Calculated properties

Crystal	Case	Functional	Remark	In 1s binding energy shift in the initial-state approximation, relative to the In mean in the pristine film [eV]	Initial-state indium 1s core-electron binding energy minus that of the same atom without the defect [eV]
non-crystalline In-Ga oxide of metal composition In:Ga = 3:1	In atom (bonded to 6 O; 2.61 Å from the defect) at interstitial H (charge +1; as a hydroxyl; nearest metals Ga at 2.4 Å, In at 2.6 Å, In at 2.7 Å, In at 2.9 Å and In at 3.1 Å)	r²SCAN	not checked against measurements; a learned potential made the glass; without the cell's charged background, about 0.2 eV higher per unit of positive charge; with the core hole its sign may differ	-0.03	0.01
non-crystalline In-Zn oxide of metal composition In:Zn = 2:1	In atom (bonded to 5 O; to 6 O without the defect; 2.23 Å from the defect) at an O vacancy (charge +2; the missing O was bonded to 3 In; nearest metals In at 1.9 Å, In at 2.2 Å, In at 2.5 Å, In at 3.0 Å and In at 3.2 Å)	r²SCAN	not checked against measurements; a learned potential made the glass; without the cell's charged background, about 0.2 eV higher per unit of positive charge; with the core hole its sign may differ	0.20	0.29
In2O3 in the amorphous state	In atom (bonded to 6 O; 2.72 Å from the defect) at interstitial H (charge +1; as a hydroxyl; nearest metals In at 2.4 Å, In at 2.7 Å, In at 2.8 Å, In at 2.9 Å and In at 3.7 Å)	r²SCAN	not checked against measurements; a learned potential made the glass; without the cell's charged background, about 0.2 eV higher per unit of positive charge; with the core hole its sign may differ	0.34	0.37
amorphous multicomponent oxide with In, Ga and Zn cations in a mole ratio of 10:1:1	In atom (bonded to 6 O; to 5 O without the defect; 2.72 Å from the defect) at interstitial H (charge -1; as a hydroxyl; nearest metals Ga at 2.4 Å, In at 2.6 Å, In at 2.7 Å, In at 2.7 Å and In at 3.2 Å)	r²SCAN	not checked against measurements; a learned potential made the glass; metals trap two of the electrons, and in HSE06 such forms are almost never as stable as charge +1; includes a lasting rearrangement of the glass; without the cell's charged background, about 0.2 eV higher per unit of positive charge; with the core hole its sign may differ	0.02	0.14
low-density non-crystalline InGaZnO4 (mass density 5.53 g/cm³)	In atom (bonded to 6 O; 3.98 Å from the defect) at an O vacancy with one H 2.5 Å away (charge -1; as H on metal; the missing O was bonded to 4 In; the metals nearest to the vacant site are In at 1.9 Å, In at 2.0 Å, In at 2.5 Å, In at 2.7 Å and Ga at 3.6 Å)	r²SCAN	not checked against measurements; a learned potential made the glass; metals trap two of the electrons, and in HSE06 such forms are almost never as stable as charge +1; includes a lasting rearrangement of the glass; without the cell's charged background, about 0.2 eV higher per unit of positive charge; with the core hole its sign may differ	0.13	-0.06
amorphous multicomponent oxide with In, Ga and Zn cations in a mole ratio of 4:1:1	In atom (bonded to 6 O; 2.56 Å from the defect) at interstitial H (charge -1; as a hydroxyl; nearest metals In at 2.6 Å, In at 2.7 Å, In at 2.8 Å, Zn at 3.2 Å and In at 3.2 Å)	r²SCAN	not checked against measurements; a learned potential made the glass; it may ionize in a larger cell; metals trap two of the electrons, and in HSE06 such forms are almost never as stable as charge +1; without the cell's charged background, about 0.2 eV higher per unit of positive charge; with the core hole its sign may differ	-0.17	-0.24
amorphous multicomponent oxide with In, Ga and Zn cations in a mole ratio of 3:1:1	In atom (bonded to 6 O; 3.81 Å from the defect) at an O vacancy with one H 4.0 Å away (charge -1; as H on metal; the missing O was bonded to 2 In and 2 Zn; the metals nearest to the vacant site are Ga at 1.6 Å, In at 1.6 Å, Zn at 2.1 Å, Ga at 3.2 Å and Zn at 3.4 Å)	r²SCAN	not checked against measurements; a learned potential made the glass; it may ionize in a larger cell; metals trap two of the electrons, and in HSE06 such forms are almost never as stable as charge +1; without the cell's charged background, about 0.2 eV higher per unit of positive charge; with the core hole its sign may differ	-0.11	-0.03
non-crystalline In-Zn oxide of metal composition In:Zn = 5:1	In atom (bonded to 6 O; 3.68 Å from the defect) at interstitial H (charge -1; as H on metal; nearest metals Zn at 1.7 Å, In at 2.0 Å, Zn at 2.5 Å, Zn at 3.2 Å and In at 3.3 Å)	r²SCAN	not checked against measurements; a learned potential made the glass; usually not the lowest form at this charge; without the cell's charged background, about 0.2 eV higher per unit of positive charge; with the core hole its sign may differ	-0.06	-0.06